CaSc$_2$Ni$_9$ (R$\bar{3}$m); r²SCAN; formation energy -0.31 eV per atom
Mo$_3$FePtN (P2$_1$3); r²SCAN; magnetic moment 0.45 μB per atom
Ba$_3$PbV$_4$O$_{14}$ (P$\bar{1}$); r²SCAN; nearest neighbours (V–O) 1.65 Å; nearest neighbours (Pb–O) 2.33 Å; nearest neighbours (Ba–O) 2.69 Å
Ni$_3$TeO$_6$ (R3); r2SCAN+U shifted to the HSE06 gap; refractive index at long wavelengths 2.06; electronic permittivity 4.22; refractive index at 589 nm 2.11; birefringence at long wavelengths 0.004; birefringence at 589 nm 0.001; Abbe number 27
Ta$_3$Rh (P4/mmm); r²SCAN; width of hyperbolic range 0.00 eV; mean interband ε2 from 800 to 2500 nm 53
Sc4NiRh2Ag (R-3m); r²SCAN; shear modulus 40.2 GPa; Young's modulus 109 GPa; Poisson ratio 0.35; density 6.69 g/cm³; hydrostatic bulk modulus 123 GPa; universal anisotropy index 0.13
LaTcRhSi2 (I-4m2); r²SCAN; plasma frequency 3.59 eV; rms Fermi velocity 4.47 ×10⁵ m/s; resistivity times mean free path 17.9 ×10⁻¹⁶ Ω m²; lowest plasma frequency 2.83 eV; highest plasma frequency 4.76 eV; resistivity times mean free path along best axis 10.7 ×10⁻¹⁶ Ω m²
CoAlIrO6 (P-31c); r2SCAN+U; calculated band gap with spin-orbit coupling 0.00 eV
Au3Se5 (P1); r2SCAN+rVV10; volume 25.2 Å³ per atom
Cs$_2$TlRh$_3$F$_{12}$ (R$\bar{3}$m); r²SCAN; electron effective mass 4.60 electron masses
Tl$_2$MnCl$_5$ (Cm); HSE; sizes of the largest moments within atomic spheres (Mn) 3.68 μB
YPtP (P6$_3$/mmc); r²SCAN; absorption of a small sphere in water (400 to 700 nm) 17 μm²/μm³; absorption of a small sphere in water (700 to 1350 nm) 7.6 μm²/μm³